| Formula | System | Theory | Remark | log10 of the relative uptake rate on Mo(110) versus SiO2 at 250 °C | log10 of the relative uptake rate on Mo(110) versus SiO2 at 350 °C |
|---|---|---|---|---|---|
| bare Mo(110) versus amorphous SiO2 with 4.1 OH per nm² | initial uptake of Hf(NO3)4 with no inhibitor, precursor at 10 Pa | transition-state theory on r2SCAN+rVV10 (no better than guessing on published processes) | this method missed its lab check on sticking probabilities; first steps on ideal surfaces, not a film's selectivity; one patch of a glass that a learned potential made; the slab has a lower form; this approach missed its lab check on selectivity; uptake on Mo(110) may be too high | 2.6 | 3.2 |